- amorphous indium-gallium oxide (2:1 In:Ga), O atom (bonded to 3 In and 1 Ga; 3.41 Å from the defect) at an O vacancy (charge +2; the missing O was bonded to 4 In; nearest metals In at 2.3 Å, In at 2.3 Å, In at 2.5 Å, In at 2.7 Å and Ga at 3.8 Å): r²SCAN (remark: not checked against measurements; a learned potential made the glass; without the cell's charged background, about 0.2 eV higher per unit of positive charge; with the core hole its sign may differ) initial-state chemical shift of the O 1s binding energy from its mean in the defect-free film 0.05 eV, change in the atom's initial-state O 1s binding energy on introducing the defect -0.11 eV
- amorphous indium-zinc oxide (1:3 In:Zn), O atom (bonded to 1 In and 2 Zn; to 1 In and 3 Zn without the defect; 2.84 Å from the defect) at interstitial H (charge -1; as H on metal; nearest metals Zn at 1.6 Å, Zn at 1.7 Å, In at 3.0 Å, Zn at 3.0 Å and In at 3.1 Å): r²SCAN (remark: not checked against measurements; a learned potential made the glass; the structure isn't a minimum in HSE06; usually not the lowest form at this charge; without the cell's charged background, about 0.2 eV higher per unit of positive charge; with the core hole its sign may differ) initial-state chemical shift of the O 1s binding energy from its mean in the defect-free film -0.05 eV, change in the atom's initial-state O 1s binding energy on introducing the defect -0.34 eV
- amorphous 1:3:6 indium-gallium-zinc oxide, O atom (neighbours Ga at 1.85 Å (which has 4 O), Zn at 1.97 Å (3 O), Zn at 2.04 Å (5 O), Zn at 2.21 Å (4 O); 2.92 Å from the defect) at an O vacancy (charge 0; the missing O was bonded to 1 Ga and 3 Zn; nearest metals Ga at 1.6 Å, Zn at 1.6 Å, Zn at 2.1 Å, Zn at 2.4 Å and Ga at 3.4 Å): r²SCAN (remark: not checked against measurements; a learned potential made the glass; with the core hole its sign may differ) initial-state chemical shift of the O 1s binding energy from its mean in the defect-free film 0.15 eV, change in the atom's initial-state O 1s binding energy on introducing the defect 0.59 eV
- InGaZnO4 (amorphous, quench rate = 3 K/ps), O atom (bonded to 3 In and 1 Zn; 3.45 Å from the defect) at an O vacancy holding one H (charge +1; as H on metal; the missing O was bonded to 1 In, 1 Ga and 1 Zn; nearest metals Zn at 1.8 Å, In at 2.0 Å, Ga at 2.5 Å, Ga at 3.3 Å and In at 3.7 Å): r²SCAN (remark: not checked against measurements; a learned potential made the glass; without the cell's charged background, about 0.2 eV higher per unit of positive charge; with the core hole its sign may differ) initial-state chemical shift of the O 1s binding energy from its mean in the defect-free film -0.10 eV, change in the atom's initial-state O 1s binding energy on introducing the defect -0.12 eV
- amorphous In-Zn oxide (In:Zn = 1:1), O atom (bonded to 1 In and 2 Zn; 1.69 Å from the defect) at interstitial H (charge +1; as a hydroxyl; nearest metals Zn at 2.5 Å, Zn at 2.5 Å, In at 2.6 Å, Zn at 2.9 Å and Zn at 2.9 Å): r²SCAN (remark: not checked against measurements; a learned potential made the glass; without the cell's charged background, about 0.2 eV higher per unit of positive charge; with the core hole its sign may differ) initial-state chemical shift of the O 1s binding energy from its mean in the defect-free film 0.59 eV, change in the atom's initial-state O 1s binding energy on introducing the defect 0.63 eV
- amorphous indium-zinc oxide (2:1 In:Zn), O atom (bonded to 2 In and 2 Zn; 3.86 Å from the defect) at an O vacancy with one H 3.8 Å away (charge -1; as H on metal; the missing O was bonded to 3 In and 1 Zn; the metals nearest to the vacant site are Zn at 1.8 Å, In at 1.8 Å, In at 2.2 Å, Zn at 2.9 Å and In at 3.2 Å): r²SCAN (remark: not checked against measurements; a learned potential made the glass; it may ionize in a larger cell; metals trap two of the electrons, and in HSE06 such forms are almost never as stable as charge +1; without the cell's charged background, about 0.2 eV higher per unit of positive charge; with the core hole its sign may differ) initial-state chemical shift of the O 1s binding energy from its mean in the defect-free film 0.01 eV, change in the atom's initial-state O 1s binding energy on introducing the defect 0.06 eV
- amorphous indium-gallium oxide (1:1 In:Ga), O atom (neighbours Ga at 1.87 Å (which has 5 O), In at 2.09 Å (5 O), In at 2.12 Å (5 O); 2.28 Å from the defect) at an O vacancy (charge +2; the missing O was bonded to 2 In and 2 Ga; nearest metals Ga at 2.0 Å, Ga at 2.1 Å, In at 2.4 Å, In at 2.5 Å and Ga at 3.2 Å): r²SCAN (remark: not checked against measurements; a learned potential made the glass; without the cell's charged background, about 0.2 eV higher per unit of positive charge; with the core hole its sign may differ) initial-state chemical shift of the O 1s binding energy from its mean in the defect-free film -0.14 eV, change in the atom's initial-state O 1s binding energy on introducing the defect 0.58 eV
- amorphous In-Ga oxide (In:Ga = 3:1), O atom (bonded to 3 In; to 3 In and 1 Ga without the defect; 2.92 Å from the defect) at interstitial H (charge -1; as H on metal; nearest metals In at 1.8 Å, Ga at 2.1 Å, In at 2.7 Å, In at 2.9 Å and In at 3.3 Å): r²SCAN (remark: not checked against measurements; a learned potential made the glass; usually not the lowest form at this charge; without the cell's charged background, about 0.2 eV higher per unit of positive charge; with the core hole its sign may differ) initial-state chemical shift of the O 1s binding energy from its mean in the defect-free film -0.75 eV, change in the atom's initial-state O 1s binding energy on introducing the defect -0.30 eV
- amorphous Ga-Zn oxide (Ga:Zn = 1:2), O atom (neighbours Ga at 1.91 Å (which has 3 O), Zn at 1.94 Å (4 O), Zn at 2.00 Å (4 O), Zn at 2.00 Å (3 O); 2.5 Å from the defect) at an O vacancy holding one H (charge +1; as H on metal; the missing O was bonded to 1 Ga and 3 Zn; nearest metals Ga at 1.7 Å, Zn at 2.2 Å, Zn at 2.3 Å, Zn at 2.6 Å and Zn at 3.4 Å): r²SCAN (remark: not checked against measurements; a learned potential made the glass; without the cell's charged background, about 0.2 eV higher per unit of positive charge; with the core hole its sign may differ) initial-state chemical shift of the O 1s binding energy from its mean in the defect-free film 0.30 eV, change in the atom's initial-state O 1s binding energy on introducing the defect 0.51 eV
- amorphous-phase Ga2O3, O atom (bonded to 3 Ga; 3.76 Å from the defect) (the lower in shift of 2 such) at interstitial H (charge -1; as a hydroxyl; nearest metals Ga at 2.3 Å, Ga at 2.3 Å, Ga at 2.4 Å, Ga at 2.5 Å and Ga at 2.9 Å): r²SCAN (remark: not checked against measurements; a learned potential made the glass; metals trap two of the electrons; includes a lasting rearrangement of the glass; without the cell's charged background, about 0.2 eV higher per unit of positive charge; with the core hole its sign may differ) initial-state chemical shift of the O 1s binding energy from its mean in the defect-free film 0.07 eV, change in the atom's initial-state O 1s binding energy on introducing the defect -0.04 eV
- amorphous In-Ga-Zn oxide (In:Ga:Zn = 4:1:1), O atom (bonded to 3 In and 1 Zn; 3.07 Å from the defect) at interstitial H (charge -1; as H on metal; nearest metals Zn at 1.7 Å, In at 1.9 Å, In at 3.1 Å, Zn at 3.2 Å and In at 3.2 Å): r²SCAN (remark: not checked against measurements; a learned potential made the glass; usually not the lowest form at this charge; without the cell's charged background, about 0.2 eV higher per unit of positive charge; with the core hole its sign may differ) initial-state chemical shift of the O 1s binding energy from its mean in the defect-free film 0.31 eV, change in the atom's initial-state O 1s binding energy on introducing the defect 0.02 eV
- amorphous Ga-Zn oxide (Ga:Zn = 1:5), O atom (bonded to 2 Ga and 1 Zn; 3.69 Å from the defect) at interstitial H (charge -1; as H on metal; nearest metals Zn at 1.8 Å, Zn at 1.8 Å, Zn at 2.6 Å, Zn at 2.8 Å and Zn at 2.8 Å): r²SCAN (remark: not checked against measurements; a learned potential made the glass; usually not the lowest form at this charge; without the cell's charged background, about 0.2 eV higher per unit of positive charge; with the core hole its sign may differ) initial-state chemical shift of the O 1s binding energy from its mean in the defect-free film -0.08 eV, change in the atom's initial-state O 1s binding energy on introducing the defect -0.10 eV
- amorphous indium-gallium oxide (1:5 In:Ga), O atom (bonded to 1 In and 2 Ga; 3.67 Å from the defect) at an O vacancy (charge +2; the missing O was bonded to 3 Ga; nearest metals Ga at 1.8 Å, Ga at 2.0 Å, Ga at 2.3 Å, Ga at 2.5 Å and Ga at 3.2 Å): r²SCAN (remark: not checked against measurements; a learned potential made the glass; includes a lasting rearrangement of the glass; without the cell's charged background, about 0.2 eV higher per unit of positive charge; with the core hole its sign may differ) initial-state chemical shift of the O 1s binding energy from its mean in the defect-free film 0.00 eV, change in the atom's initial-state O 1s binding energy on introducing the defect 0.06 eV
- amorphous gallium-zinc oxide (1:1 Ga:Zn), O atom (bonded to 2 Ga and 1 Zn; 3.45 Å from the defect) at an O vacancy (charge 0; the missing O was bonded to 3 Ga; nearest metals Ga at 1.6 Å, Ga at 1.7 Å, Ga at 2.4 Å, Zn at 3.0 Å and Zn at 3.4 Å): r²SCAN (remark: not checked against measurements; a learned potential made the glass; with the core hole its sign may differ) initial-state chemical shift of the O 1s binding energy from its mean in the defect-free film -0.03 eV, change in the atom's initial-state O 1s binding energy on introducing the defect 0.05 eV
- amorphous indium-gallium oxide (1:2 In:Ga), O atom (bonded to 1 In and 2 Ga; 3.77 Å from the defect) at interstitial H (charge +1; as a hydroxyl; nearest metals Ga at 2.3 Å, Ga at 2.7 Å, In at 2.7 Å, Ga at 2.8 Å and Ga at 2.9 Å): r²SCAN (remark: not checked against measurements; a learned potential made the glass; includes a lasting rearrangement of the glass; without the cell's charged background, about 0.2 eV higher per unit of positive charge; with the core hole its sign may differ) initial-state chemical shift of the O 1s binding energy from its mean in the defect-free film -0.10 eV, change in the atom's initial-state O 1s binding energy on introducing the defect -0.03 eV
- amorphous gallium-zinc oxide (5:1 Ga:Zn), O atom (bonded to 2 Ga and 1 Zn; 2.27 Å from the defect) at an O vacancy holding one H (charge +1; as H on metal; the missing O was bonded to 3 Ga; nearest metals Ga at 1.8 Å, Ga at 1.8 Å, Ga at 2.0 Å, Zn at 2.9 Å and Ga at 3.0 Å): r²SCAN (remark: not checked against measurements; a learned potential made the glass; without the cell's charged background, about 0.2 eV higher per unit of positive charge; with the core hole its sign may differ) initial-state chemical shift of the O 1s binding energy from its mean in the defect-free film -0.19 eV, change in the atom's initial-state O 1s binding energy on introducing the defect 0.08 eV
- amorphous 1:1:2 indium-gallium-zinc oxide, O atom (bonded to 2 In and 1 Zn; 3.96 Å from the defect) at interstitial H (charge -1; as a hydroxyl; nearest metals Zn at 2.5 Å, Zn at 2.5 Å, Zn at 2.7 Å, Ga at 2.8 Å and In at 3.1 Å): r²SCAN (remark: not checked against measurements; a learned potential made the glass; it may ionize in a larger cell; metals trap two of the electrons, and in HSE06 such forms are almost never as stable as charge +1; includes a lasting rearrangement of the glass; without the cell's charged background, about 0.2 eV higher per unit of positive charge; with the core hole its sign may differ) initial-state chemical shift of the O 1s binding energy from its mean in the defect-free film -0.98 eV, change in the atom's initial-state O 1s binding energy on introducing the defect -0.04 eV
- amorphous In-Ga-Zn oxide (In:Ga:Zn = 3:2:1), O atom (bonded to 2 Ga and 1 Zn; 2.23 Å from the defect) at interstitial H (charge +1; as a hydroxyl; nearest metals Ga at 2.4 Å, Zn at 2.7 Å, In at 2.7 Å, Ga at 2.8 Å and In at 3.2 Å): r²SCAN (remark: not checked against measurements; a learned potential made the glass; without the cell's charged background, about 0.2 eV higher per unit of positive charge; with the core hole its sign may differ) initial-state chemical shift of the O 1s binding energy from its mean in the defect-free film 0.40 eV, change in the atom's initial-state O 1s binding energy on introducing the defect 0.10 eV
- amorphous gallium-zinc oxide (2:1 Ga:Zn), O atom (bonded to 3 Ga; 3.31 Å from the defect) at an O vacancy (charge +2; the missing O was bonded to 2 Ga and 1 Zn; nearest metals Ga at 2.1 Å, Zn at 2.1 Å, Ga at 2.5 Å, Zn at 2.8 Å and Ga at 3.1 Å): r²SCAN (remark: not checked against measurements; a learned potential made the glass; includes a lasting rearrangement of the glass; without the cell's charged background, about 0.2 eV higher per unit of positive charge; with the core hole its sign may differ) initial-state chemical shift of the O 1s binding energy from its mean in the defect-free film 0.08 eV, change in the atom's initial-state O 1s binding energy on introducing the defect -0.02 eV
- amorphous 3:1:1 indium-gallium-zinc oxide, O atom (bonded to 1 In and 2 Ga; 3.92 Å from the defect) at an O vacancy (charge +2; the missing O was bonded to 2 In and 1 Ga; nearest metals Ga at 2.1 Å, In at 2.2 Å, In at 2.3 Å, In at 3.2 Å and Zn at 3.3 Å): r²SCAN (remark: not checked against measurements; a learned potential made the glass; includes a lasting rearrangement of the glass; without the cell's charged background, about 0.2 eV higher per unit of positive charge; with the core hole its sign may differ) initial-state chemical shift of the O 1s binding energy from its mean in the defect-free film 0.32 eV, change in the atom's initial-state O 1s binding energy on introducing the defect 0.30 eV
- amorphous indium-zinc oxide (5:1 In:Zn), O atom (bonded to 3 In and 1 Zn; 3.85 Å from the defect) at an O vacancy (charge +2; the missing O was bonded to 2 In and 1 Zn; nearest metals Zn at 2.3 Å, In at 2.3 Å, In at 2.5 Å, Zn at 3.0 Å and Zn at 3.1 Å): r²SCAN (remark: not checked against measurements; a learned potential made the glass; without the cell's charged background, about 0.2 eV higher per unit of positive charge; with the core hole its sign may differ) initial-state chemical shift of the O 1s binding energy from its mean in the defect-free film 0.08 eV, change in the atom's initial-state O 1s binding energy on introducing the defect 0.03 eV
- amorphous 10:1:1 indium-gallium-zinc oxide, O atom (bonded to 3 In; 3.52 Å from the defect) at an O vacancy (charge 0; the missing O was bonded to 3 In and 1 Ga; nearest metals Ga at 1.7 Å, In at 1.9 Å, In at 2.4 Å, In at 2.9 Å and In at 3.5 Å): r²SCAN (remark: not checked against measurements; a learned potential made the glass; with the core hole its sign may differ) initial-state chemical shift of the O 1s binding energy from its mean in the defect-free film -1.06 eV, change in the atom's initial-state O 1s binding energy on introducing the defect -0.08 eV
- amorphous indium-zinc oxide (1:2 In:Zn), O atom (bonded to 2 In and 1 Zn; to 2 In and 2 Zn without the defect; 2.71 Å from the defect) at interstitial H (charge +1; as a hydroxyl; nearest metals Zn at 2.3 Å, In at 2.7 Å, Zn at 2.8 Å, In at 2.9 Å and Zn at 3.0 Å): r²SCAN (remark: not checked against measurements; a learned potential made the glass; includes a lasting rearrangement of the glass; without the cell's charged background, about 0.2 eV higher per unit of positive charge; with the core hole its sign may differ) initial-state chemical shift of the O 1s binding energy from its mean in the defect-free film -0.51 eV, change in the atom's initial-state O 1s binding energy on introducing the defect -0.31 eV
- amorphous In-Ga-Zn oxide (In:Ga:Zn = 2:1:2), O atom (bonded to 2 In and 1 Zn; to 3 In and 1 Zn without the defect; 3.62 Å from the defect) at an O vacancy (charge 0; the missing O was bonded to 2 In and 2 Ga; nearest metals In at 1.9 Å, Ga at 2.1 Å, Ga at 2.2 Å, In at 2.4 Å and Zn at 2.9 Å): r²SCAN (remark: not checked against measurements; a learned potential made the glass; it may ionize in a larger cell; with the core hole its sign may differ) initial-state chemical shift of the O 1s binding energy from its mean in the defect-free film -0.50 eV, change in the atom's initial-state O 1s binding energy on introducing the defect -0.05 eV
- amorphous 1:2:1 indium-gallium-zinc oxide, O atom (bonded to 2 Ga and 1 Zn; 3.39 Å from the defect) at an O vacancy (charge +2; the missing O was bonded to 1 In, 1 Ga and 2 Zn; nearest metals Ga at 2.5 Å, In at 2.6 Å, Zn at 2.6 Å, Zn at 3.4 Å and Ga at 3.5 Å): r²SCAN (remark: not checked against measurements; a learned potential made the glass; without the cell's charged background, about 0.2 eV higher per unit of positive charge; with the core hole its sign may differ) initial-state chemical shift of the O 1s binding energy from its mean in the defect-free film 0.82 eV, change in the atom's initial-state O 1s binding energy on introducing the defect 0.10 eV
- amorphous-phase In2O3, O atom (bonded to 3 In; 3.02 Å from the defect) at an O vacancy holding one H (charge +1; as H on metal; the missing O was bonded to 4 In; nearest metals In at 2.0 Å, In at 2.1 Å, In at 2.2 Å, In at 2.9 Å and In at 3.5 Å): r²SCAN (remark: not checked against measurements; a learned potential made the glass; without the cell's charged background, about 0.2 eV higher per unit of positive charge; with the core hole its sign may differ) initial-state chemical shift of the O 1s binding energy from its mean in the defect-free film -0.13 eV, change in the atom's initial-state O 1s binding energy on introducing the defect 0.11 eV
- amorphous 2:3:1 indium-gallium-zinc oxide, O atom (bonded to 1 In, 1 Ga and 1 Zn; 2.51 Å from the defect) at an O vacancy holding one H (charge -1; as H on metal; the missing O was bonded to 1 In, 1 Ga and 1 Zn; nearest metals In at 1.8 Å, Zn at 2.1 Å, Ga at 2.3 Å, In at 3.2 Å and In at 3.3 Å): r²SCAN (remark: not checked against measurements; a learned potential made the glass; it may ionize in a larger cell; metals trap two of the electrons, and in HSE06 such forms are almost never as stable as charge +1; includes a lasting rearrangement of the glass; without the cell's charged background, about 0.2 eV higher per unit of positive charge; with the core hole its sign may differ) initial-state chemical shift of the O 1s binding energy from its mean in the defect-free film -0.72 eV, change in the atom's initial-state O 1s binding energy on introducing the defect -0.27 eV